## SnHgSe₂ (R3m), 2D form, 2-layer-thick film
DFT-LDA results
remark: doubtful
valence band maximum below the vacuum level: 4.62 eV